First-principles data

With Meep, on r2SCAN with the gap of HSE06, we obtain for Sn7Ti3O20 (space group Cmmm) (gap: HSE06, wavelength: 234, period: 94, width: 28, height: 142) a polarization extinction ratio (PER) of the wire grid at 234 nm of 15.9 dB and a transmittance of the wire-grid polariser at a wavelength of 234 nm of 54 %.